First-principles data

According to r²SCAN, B-type aluminum metaphosphate (P2_1/c, No. 14) (300 K) has a lattice contribution to the thermal conductivity along a within one grain of size 100 nm of 2.6 W m-1 K-1, an intragrain lattice thermal conductivity along b for a grain size of 100 nm of 1.9 W m-1 K-1 and a lattice thermal conductivity along the c axis within a single 100 nm grain of 2.9 W m-1 K-1.

According to r2SCAN + SOC, CB electrons in CeHf7O16 (P1, No. 1) (remark: The electrons are so heavy that they may hop rather than move in bands, which the calculation assumes) has a Seebeck coefficient at 600 K and a carrier concentration of 1e+18 cm⁻³ of -809 μV K⁻¹, a Seebeck coefficient at 600 K and a carrier concentration of 1e+19 cm⁻³ of -611 μV K⁻¹, a Seebeck coefficient at 600 K and a carrier concentration of 1e+20 cm⁻³ of -412 μV K⁻¹ and a Seebeck coefficient at 600 K and a carrier concentration of 1e+21 cm⁻³ of -213 μV K⁻¹.

At the HSE06 + SOC level, CB electrons in Ba3P4 (Fdd2, No. 43) shows a Seebeck coefficient at 300 K and a carrier concentration of 1e+18 cm⁻³ of -496 μV K⁻¹, a Seebeck coefficient at 300 K and a carrier concentration of 1e+19 cm⁻³ of -304 μV K⁻¹, a Seebeck coefficient at 300 K and a carrier concentration of 1e+20 cm⁻³ of -143 μV K⁻¹ and a Seebeck coefficient at 300 K and a carrier concentration of 1e+21 cm⁻³ of -44 μV K⁻¹.

At the r2SCAN+rVV10 level, Tl2Sc2TeS6 (C2/m) shows a one-dimensional rms displacement of Tl atoms at 0 K of 0.047 Å, a one-dimensional rms displacement of Sc atoms at 0 K of 0.049 Å, a one-dimensional rms displacement of Te atoms at 0 K of 0.039 Å and a one-dimensional rms displacement of S atoms at 0 K of 0.054 Å.

At the HSE06 + SOC level, CB electrons in ZnSb2F8 (C2/m, No. 12) shows a Seebeck coefficient at 900 K and a carrier concentration of 1e+18 cm⁻³ of -773 μV K⁻¹, a Seebeck coefficient at 900 K and a carrier concentration of 1e+19 cm⁻³ of -574 μV K⁻¹, a Seebeck coefficient at 900 K and a carrier concentration of 1e+20 cm⁻³ of -377 μV K⁻¹ and a Seebeck coefficient at 900 K and a carrier concentration of 1e+21 cm⁻³ of -186 μV K⁻¹.

At the r2SCAN+rVV10 and r2SCAN level, Mg2SiSe4 (I-42m, No. 121) (remark: signs depend on the cell's orientation) shows a piezo coefficient d14 of 8.1 pC/N and a piezo coefficient d36 of 22.8 pC/N.

According to r2SCAN + SOC, CB electrons in β-magnesium pyrophosphate (C2/m, No. 12) has a Seebeck coefficient at 600 K and a carrier concentration of 1e+18 cm⁻³ of -487 μV K⁻¹, a Seebeck coefficient at 600 K and a carrier concentration of 1e+19 cm⁻³ of -292 μV K⁻¹ and a Seebeck coefficient at 600 K and a carrier concentration of 1e+20 cm⁻³ of -119 μV K⁻¹.

According to HSE06 + SOC, electrons in Ga4GeSb2Te (I-42m) has a Seebeck coefficient at 300 K and a carrier concentration of 1e+18 cm⁻³ of -332 μV K⁻¹, a Seebeck coefficient at 300 K and a carrier concentration of 1e+19 cm⁻³ of -154 μV K⁻¹ and a Seebeck coefficient at 300 K and a carrier concentration of 1e+20 cm⁻³ of -56 μV K⁻¹.

At the r2SCAN + SOC level, CB electrons in CuInS2 (copper indium sulfide) (Pna2_1, No. 33) (remark: The undoped crystal's own electrons and holes change the coefficient by 10 μV/K or more up to 10¹⁸ per cm³ at 600 K and up to 10¹⁹ at 900 K, and the second set's often at heavier doping and lower temperature too. Those values hang on the gap, and on giving electrons and holes the same relaxation time. r2SCAN usually makes a gap too narrow. HSE06 gives these bands a gap of 1.21 eV) shows a Seebeck coefficient at 300 K and a carrier concentration of 1e+18 cm⁻³ of -200 μV K⁻¹, a Seebeck coefficient at 300 K and a carrier concentration of 1e+19 cm⁻³ of -70 μV K⁻¹ and a Seebeck coefficient at 300 K and a carrier concentration of 1e+20 cm⁻³ of -24 μV K⁻¹.

According to r²SCAN, LaGe (lanthanum monogermanide) (Cmcm, No. 63) has an rms vibrational amplitude of La in the a direction at 298 K of 0.087 Å, a La rms displacement from equilibrium along b, ⟨u_b²⟩^(1/2), at 298 K of 0.088 Å, an rms displacement of La along c at 298 K of 0.086 Å, an rms vibrational amplitude of Ge in the a direction at 298 K of 0.087 Å, a Ge rms displacement from equilibrium along b, ⟨u_b²⟩^(1/2), at 298 K of 0.113 Å and an rms displacement of Ge along c at 298 K of 0.087 Å.

At the r2SCAN + SOC level, CB electrons in NH4CsF2 (Pnma, No. 62) shows a Seebeck coefficient at 600 K and a carrier concentration of 1e+18 cm⁻³ of -499 μV K⁻¹, a Seebeck coefficient at 600 K and a carrier concentration of 1e+19 cm⁻³ of -304 μV K⁻¹ and a Seebeck coefficient at 600 K and a carrier concentration of 1e+20 cm⁻³ of -130 μV K⁻¹.

At the r2SCAN+rVV10 level, YAlC (Cmcm) shows an average volume per atom of 16.3 Å3/atom.